Crystal  Case  Theory  Result
aqueous [Ta(O2)(OH)5]²⁻ ion  distorted pentagonal bipyramidal, singlet, ligand bound by 2 O; ligand, in any protonation state: peroxide  ωB97M-V/SMD//B3LYP-D4 with no outer waters  lowest Wiberg bond order from Ta to the ligand's O 0.64; highest Wiberg bond order from Ta to the ligand's O 0.65; lowest Ta–OH WBI 0.62; largest Ta–O(hydroxo) Wiberg bond index 0.67
[Ta(O2)2(OH)2(H2O)]− in water  distorted pentagonal bipyramidal, singlet, ligand bound by 4 O; ligand, in any protonation state: peroxide  ωB97M-V/SMD//B3LYP-D4 with no outer waters  lowest Wiberg bond order from Ta to the ligand's O 0.65; highest Wiberg bond order from Ta to the ligand's O 0.69; lowest Ta–OH WBI 0.73; largest Ta–O(hydroxo) Wiberg bond index 0.90; Wiberg index of the tantalum–water bond 0.25